{"compound": "LuZnPO", "space_group": "R-3m", "method": "MACE-MPA-0+D3(BJ) (machine-learned potential)", "formation energy [eV atom⁻¹]": -1.99}